Relaxed structures from a DFT study of Rh(cyclo[CCH2CH2CHCHCH2CH2CH]) adsorbed on Rh(100)

They can include metastable forms and reference structures, such as a clean host or a free molecule. Learned potentials proposed many of the starting structures, and made any amorphous part.

A slab (C8H11Rh81), relaxed in rev-vdW-DF2 with the first 48 atoms held:
100
Lattice="10.7803 0 0 0 10.7803 0 0 0 27.5" pbc="T T F"
Rh 0 0 6
Rh 2.695 0 6
Rh 5.39 0 6
Rh 8.085 0 6
Rh 0 2.695 6
Rh 2.695 2.695 6
Rh 5.39 2.695 6
Rh 8.085 2.695 6
Rh 0 5.39 6
Rh 2.695 5.39 6
Rh 5.39 5.39 6
Rh 8.085 5.39 6
Rh 0 8.085 6
Rh 2.695 8.085 6
Rh 5.39 8.085 6
Rh 8.085 8.085 6
Rh 1.347 1.347 7.906
Rh 4.043 1.347 7.906
Rh 6.738 1.347 7.906
Rh 9.433 1.347 7.906
Rh 1.347 4.043 7.906
Rh 4.043 4.043 7.906
Rh 6.738 4.043 7.906
Rh 9.433 4.043 7.906
Rh 1.347 6.738 7.906
Rh 4.043 6.738 7.906
Rh 6.738 6.738 7.906
Rh 9.433 6.738 7.906
Rh 1.347 9.433 7.906
Rh 4.043 9.433 7.906
Rh 6.738 9.433 7.906
Rh 9.433 9.433 7.906
Rh 0 0 9.811
Rh 2.695 0 9.811
Rh 5.39 0 9.811
Rh 8.085 0 9.811
Rh 0 2.695 9.811
Rh 2.695 2.695 9.811
Rh 5.39 2.695 9.811
Rh 8.085 2.695 9.811
Rh 0 5.39 9.811
Rh 2.695 5.39 9.811
Rh 5.39 5.39 9.811
Rh 8.085 5.39 9.811
Rh 0 8.085 9.811
Rh 2.695 8.085 9.811
Rh 5.39 8.085 9.811
Rh 8.085 8.085 9.811
Rh 4.029 1.343 11.729
Rh 6.725 1.343 11.748
Rh 1.338 1.351 11.732
Rh 1.349 4.042 11.73
Rh 4.061 4.027 11.746
Rh 6.753 4.037 11.737
Rh 9.434 4.048 11.734
Rh 1.35 6.737 11.722
Rh 4.039 6.733 11.721
Rh 6.737 6.74 11.725
Rh 9.433 6.747 11.727
Rh 1.342 9.427 11.723
Rh 4.036 9.43 11.722
Rh 6.742 9.441 11.74
Rh 9.434 9.437 11.741
Rh 9.421 1.349 11.752
Rh 8.09 5.414 13.549
Rh 5.383 8.072 13.549
Rh 5.332 10.737 13.542
Rh 2.669 10.772 13.548
Rh 0.019 2.747 13.577
Rh 2.685 2.7 13.553
Rh 5.345 2.716 13.611
Rh 0.006 5.402 13.55
Rh 2.697 5.394 13.556
Rh 5.389 5.413 13.55
Rh 0.003 8.081 13.553
Rh 2.694 8.081 13.552
Rh 8.084 8.085 13.557
Rh 0.017 10.768 13.58
Rh 8.051 2.747 13.659
Rh 7.989 10.761 13.69
H 5.734 1.916 15.214
C 6.89 2.198 15.329
Rh 9.556 1.261 15.361
C 7.576 0.887 15.483
H 8.643 4.439 16.135
H 6.312 4.06 16.234
C 6.93 3.186 16.502
H 7.709 9.793 16.54
C 7.338 0.031 16.724
C 8.327 3.692 16.89
H 6.252 10.727 16.922
C 9.446 2.689 17.022
H 10.441 3.152 17.041
H 6.428 2.715 17.367
C 9.367 1.363 17.498
H 8.238 4.251 17.843
C 8.094 0.648 17.936
H 10.306 0.921 17.855
H 7.442 1.344 18.484
H 8.355 10.625 18.641

A slab (C8H11Rh81), relaxed in rev-vdW-DF2 with the first 48 atoms held:
100
Lattice="10.7803 0 0 0 10.7803 0 0 0 27.5" pbc="T T F"
Rh 0 0 6
Rh 2.695 0 6
Rh 5.39 0 6
Rh 8.085 0 6
Rh 0 2.695 6
Rh 2.695 2.695 6
Rh 5.39 2.695 6
Rh 8.085 2.695 6
Rh 0 5.39 6
Rh 2.695 5.39 6
Rh 5.39 5.39 6
Rh 8.085 5.39 6
Rh 0 8.085 6
Rh 2.695 8.085 6
Rh 5.39 8.085 6
Rh 8.085 8.085 6
Rh 1.347 1.347 7.906
Rh 4.043 1.347 7.906
Rh 6.738 1.347 7.906
Rh 9.433 1.347 7.906
Rh 1.347 4.043 7.906
Rh 4.043 4.043 7.906
Rh 6.738 4.043 7.906
Rh 9.433 4.043 7.906
Rh 1.347 6.738 7.906
Rh 4.043 6.738 7.906
Rh 6.738 6.738 7.906
Rh 9.433 6.738 7.906
Rh 1.347 9.433 7.906
Rh 4.043 9.433 7.906
Rh 6.738 9.433 7.906
Rh 9.433 9.433 7.906
Rh 0 0 9.811
Rh 2.695 0 9.811
Rh 5.39 0 9.811
Rh 8.085 0 9.811
Rh 0 2.695 9.811
Rh 2.695 2.695 9.811
Rh 5.39 2.695 9.811
Rh 8.085 2.695 9.811
Rh 0 5.39 9.811
Rh 2.695 5.39 9.811
Rh 5.39 5.39 9.811
Rh 8.085 5.39 9.811
Rh 0 8.085 9.811
Rh 2.695 8.085 9.811
Rh 5.39 8.085 9.811
Rh 8.085 8.085 9.811
Rh 4.05 1.343 11.73
Rh 6.738 1.338 11.743
Rh 9.428 1.341 11.739
Rh 1.341 1.36 11.742
Rh 4.031 4.03 11.75
Rh 6.726 4.038 11.736
Rh 9.425 4.045 11.726
Rh 1.34 4.056 11.725
Rh 1.342 6.748 11.721
Rh 4.05 6.726 11.72
Rh 6.743 6.733 11.726
Rh 9.43 6.745 11.726
Rh 1.351 9.448 11.741
Rh 4.06 9.421 11.723
Rh 6.746 9.435 11.739
Rh 9.442 9.441 11.744
Rh 10.719 2.732 13.547
Rh 2.689 5.418 13.549
Rh 2.704 8.059 13.536
Rh 5.4 8.072 13.549
Rh 5.398 2.683 13.61
Rh 8.057 2.698 13.554
Rh 2.7 2.772 13.617
Rh 5.392 5.393 13.559
Rh 8.086 5.393 13.555
Rh 10.774 5.409 13.553
Rh 8.09 8.087 13.557
Rh 10.775 8.083 13.557
Rh 2.68 10.717 13.601
Rh 5.402 10.734 13.586
Rh 8.109 10.776 13.571
Rh 0.051 0.049 13.695
H 1.396 2.499 14.95
C 1.457 0.323 15.221
Rh 4.034 1.374 15.364
C 1.923 1.657 15.618
H 3.142 8.786 15.905
H 0.845 9.188 16
C 1.446 10.058 16.322
C 2.856 9.524 16.686
H 4.988 10.029 16.721
C 4.002 10.499 16.818
C 1.774 2.228 17.038
H 2.033 3.296 16.98
H 0.937 10.476 17.207
H 0.711 2.178 17.34
C 3.949 0.972 17.461
H 2.776 8.942 17.625
H 4.898 1.383 17.828
C 2.681 1.538 18.08
H 2.136 0.731 18.595
H 2.949 2.271 18.855

A slab (C8H11Rh81), relaxed in rev-vdW-DF2 with the first 48 atoms held:
100
Lattice="10.7803 0 0 0 10.7803 0 0 0 27.5" pbc="T T F"
Rh 0 0 6
Rh 2.695 0 6
Rh 5.39 0 6
Rh 8.085 0 6
Rh 0 2.695 6
Rh 2.695 2.695 6
Rh 5.39 2.695 6
Rh 8.085 2.695 6
Rh 0 5.39 6
Rh 2.695 5.39 6
Rh 5.39 5.39 6
Rh 8.085 5.39 6
Rh 0 8.085 6
Rh 2.695 8.085 6
Rh 5.39 8.085 6
Rh 8.085 8.085 6
Rh 1.347 1.347 7.906
Rh 4.043 1.347 7.906
Rh 6.738 1.347 7.906
Rh 9.433 1.347 7.906
Rh 1.347 4.043 7.906
Rh 4.043 4.043 7.906
Rh 6.738 4.043 7.906
Rh 9.433 4.043 7.906
Rh 1.347 6.738 7.906
Rh 4.043 6.738 7.906
Rh 6.738 6.738 7.906
Rh 9.433 6.738 7.906
Rh 1.347 9.433 7.906
Rh 4.043 9.433 7.906
Rh 6.738 9.433 7.906
Rh 9.433 9.433 7.906
Rh 0 0 9.811
Rh 2.695 0 9.811
Rh 5.39 0 9.811
Rh 8.085 0 9.811
Rh 0 2.695 9.811
Rh 2.695 2.695 9.811
Rh 5.39 2.695 9.811
Rh 8.085 2.695 9.811
Rh 0 5.39 9.811
Rh 2.695 5.39 9.811
Rh 5.39 5.39 9.811
Rh 8.085 5.39 9.811
Rh 0 8.085 9.811
Rh 2.695 8.085 9.811
Rh 5.39 8.085 9.811
Rh 8.085 8.085 9.811
Rh 1.345 1.349 11.729
Rh 9.426 1.341 11.748
Rh 4.033 1.356 11.721
Rh 6.731 1.35 11.749
Rh 1.349 4.043 11.727
Rh 4.041 4.046 11.73
Rh 6.736 4.043 11.735
Rh 9.435 4.043 11.728
Rh 1.348 6.736 11.729
Rh 4.035 6.729 11.724
Rh 6.735 6.741 11.731
Rh 9.431 6.741 11.732
Rh 1.353 9.432 11.734
Rh 4.05 9.426 11.738
Rh 9.439 9.426 11.745
Rh 6.752 9.444 11.751
Rh 8.089 5.388 13.55
Rh 0.03 0.004 13.557
Rh 2.703 0.007 13.551
Rh 0.007 2.705 13.554
Rh 2.695 2.695 13.555
Rh 5.374 2.698 13.551
Rh 8.09 2.721 13.557
Rh 2.693 5.39 13.557
Rh 5.387 5.396 13.554
Rh 10.779 5.389 13.557
Rh 0.015 8.07 13.551
Rh 2.698 8.082 13.557
Rh 5.387 8.08 13.584
Rh 8.098 8.051 13.576
Rh 5.369 10.768 13.574
Rh 8.145 0.055 13.673
Rh 6.66 9.408 15.414
C 8.155 0.062 15.692
H 6.372 1.29 15.808
H 9.946 8.359 15.855
H 10.298 10.645 15.897
C 6.992 0.557 16.345
H 7.939 7.174 16.379
C 9.376 10.368 16.457
C 7.993 8.221 16.699
C 9.375 8.838 16.679
H 9.437 0.139 17.411
C 6.924 8.747 17.454
H 6.063 8.087 17.619
H 9.925 8.589 17.607
C 6.743 0.488 17.837
H 5.672 0.692 17.991
H 7.287 1.298 18.361
C 7.097 9.894 18.441
H 8.133 9.894 18.813
H 6.459 9.711 19.319

A slab (C8H11Rh81), relaxed in rev-vdW-DF2 with the first 48 atoms held:
100
Lattice="10.7803 0 0 0 10.7803 0 0 0 27.5" pbc="T T F"
Rh 0 0 6
Rh 2.695 0 6
Rh 5.39 0 6
Rh 8.085 0 6
Rh 0 2.695 6
Rh 2.695 2.695 6
Rh 5.39 2.695 6
Rh 8.085 2.695 6
Rh 0 5.39 6
Rh 2.695 5.39 6
Rh 5.39 5.39 6
Rh 8.085 5.39 6
Rh 0 8.085 6
Rh 2.695 8.085 6
Rh 5.39 8.085 6
Rh 8.085 8.085 6
Rh 1.347 1.347 7.906
Rh 4.043 1.347 7.906
Rh 6.738 1.347 7.906
Rh 9.433 1.347 7.906
Rh 1.347 4.043 7.906
Rh 4.043 4.043 7.906
Rh 6.738 4.043 7.906
Rh 9.433 4.043 7.906
Rh 1.347 6.738 7.906
Rh 4.043 6.738 7.906
Rh 6.738 6.738 7.906
Rh 9.433 6.738 7.906
Rh 1.347 9.433 7.906
Rh 4.043 9.433 7.906
Rh 6.738 9.433 7.906
Rh 9.433 9.433 7.906
Rh 0 0 9.811
Rh 2.695 0 9.811
Rh 5.39 0 9.811
Rh 8.085 0 9.811
Rh 0 2.695 9.811
Rh 2.695 2.695 9.811
Rh 5.39 2.695 9.811
Rh 8.085 2.695 9.811
Rh 0 5.39 9.811
Rh 2.695 5.39 9.811
Rh 5.39 5.39 9.811
Rh 8.085 5.39 9.811
Rh 0 8.085 9.811
Rh 2.695 8.085 9.811
Rh 5.39 8.085 9.811
Rh 8.085 8.085 9.811
Rh 1.348 1.341 11.72
Rh 4.043 1.348 11.716
Rh 9.427 1.341 11.727
Rh 6.737 1.351 11.732
Rh 1.348 4.038 11.715
Rh 4.045 4.037 11.718
Rh 9.438 4.038 11.72
Rh 6.751 4.058 11.743
Rh 1.343 6.737 11.723
Rh 4.038 6.736 11.721
Rh 6.734 6.739 11.73
Rh 1.352 9.429 11.73
Rh 4.045 9.429 11.737
Rh 9.439 9.43 11.746
Rh 9.42 6.743 11.758
Rh 6.75 9.418 11.769
Rh 0.015 0.014 13.548
Rh 2.689 0.004 13.547
Rh 0.006 2.684 13.549
Rh 2.691 2.693 13.549
Rh 5.382 2.697 13.548
Rh 8.09 2.693 13.55
Rh 0.054 5.345 13.544
Rh 2.705 5.385 13.546
Rh 5.363 5.389 13.545
Rh 5.346 0.038 13.607
Rh 8.107 0.046 13.584
Rh 8.058 5.344 13.601
Rh 0.004 8.03 13.644
Rh 5.375 8.048 13.584
Rh 2.686 8.081 13.552
Rh 8.086 8.112 13.782
H 9.106 5.701 15.07
C 9.607 7.773 15.25
Rh 6.628 9.533 15.305
C 8.611 6.745 15.37
H 9.764 10.616 15.848
H 6.654 6.335 16.096
H 0.421 8.759 16.258
C 10.126 8.572 16.431
C 7.648 6.524 16.539
C 9.486 9.938 16.688
C 7.998 10.02 16.887
H 7.934 5.573 17.026
H 7.665 0.274 17.063
H 10.077 7.936 17.329
C 7.107 9.011 17.325
H 9.976 10.378 17.58
C 7.479 7.576 17.66
H 6.207 9.368 17.845
H 6.675 7.174 18.297
H 8.377 7.586 18.298

A slab (C8H11Rh81), relaxed in rev-vdW-DF2 with the first 48 atoms held:
100
Lattice="10.7803 0 0 0 10.7803 0 0 0 27.5" pbc="T T F"
Rh 0 0 6
Rh 2.695 0 6
Rh 5.39 0 6
Rh 8.085 0 6
Rh 0 2.695 6
Rh 2.695 2.695 6
Rh 5.39 2.695 6
Rh 8.085 2.695 6
Rh 0 5.39 6
Rh 2.695 5.39 6
Rh 5.39 5.39 6
Rh 8.085 5.39 6
Rh 0 8.085 6
Rh 2.695 8.085 6
Rh 5.39 8.085 6
Rh 8.085 8.085 6
Rh 1.347 1.347 7.906
Rh 4.043 1.347 7.906
Rh 6.738 1.347 7.906
Rh 9.433 1.347 7.906
Rh 1.347 4.043 7.906
Rh 4.043 4.043 7.906
Rh 6.738 4.043 7.906
Rh 9.433 4.043 7.906
Rh 1.347 6.738 7.906
Rh 4.043 6.738 7.906
Rh 6.738 6.738 7.906
Rh 9.433 6.738 7.906
Rh 1.347 9.433 7.906
Rh 4.043 9.433 7.906
Rh 6.738 9.433 7.906
Rh 9.433 9.433 7.906
Rh 0 0 9.811
Rh 2.695 0 9.811
Rh 5.39 0 9.811
Rh 8.085 0 9.811
Rh 0 2.695 9.811
Rh 2.695 2.695 9.811
Rh 5.39 2.695 9.811
Rh 8.085 2.695 9.811
Rh 0 5.39 9.811
Rh 2.695 5.39 9.811
Rh 5.39 5.39 9.811
Rh 8.085 5.39 9.811
Rh 0 8.085 9.811
Rh 2.695 8.085 9.811
Rh 5.39 8.085 9.811
Rh 8.085 8.085 9.811
Rh 1.358 1.338 11.737
Rh 4.051 1.345 11.735
Rh 6.739 1.352 11.727
Rh 9.439 1.356 11.724
Rh 1.346 4.047 11.729
Rh 4.036 4.041 11.721
Rh 6.745 4.042 11.725
Rh 9.436 4.045 11.73
Rh 1.35 6.746 11.746
Rh 4.032 6.737 11.731
Rh 6.754 6.725 11.727
Rh 9.441 6.74 11.735
Rh 4.04 9.443 11.745
Rh 6.739 9.431 11.742
Rh 9.433 9.435 11.743
Rh 1.354 9.426 11.752
Rh 5.389 5.348 13.535
Rh 2.665 0.041 13.584
Rh 8.09 0.016 13.574
Rh 10.76 0.007 13.555
Rh 5.425 0.06 13.582
Rh 0.002 2.697 13.556
Rh 2.694 2.716 13.552
Rh 5.389 2.706 13.551
Rh 8.088 2.698 13.556
Rh 0 5.391 13.559
Rh 2.688 5.388 13.559
Rh 8.094 5.393 13.555
Rh 5.357 7.986 13.562
Rh 8.087 8.106 13.599
Rh 10.772 8.084 13.567
Rh 2.725 8.119 13.678
H 3.722 10.698 15.225
Rh 6.577 9.328 15.415
C 4.98 8.068 15.533
C 3.583 8.536 15.627
C 3.35 9.971 16.038
H 6.34 6.512 16.206
H 2.959 7.838 16.219
H 2.281 10.157 16.227
C 5.421 7.02 16.538
H 4.639 6.248 16.679
C 5.681 10.306 17.195
H 6.239 0.465 17.254
C 4.174 10.445 17.266
H 3.924 0.724 17.433
C 6.379 9.122 17.532
C 5.695 7.802 17.854
H 7.423 9.226 17.856
H 3.797 9.886 18.143
H 4.739 7.986 18.372
H 6.321 7.199 18.527
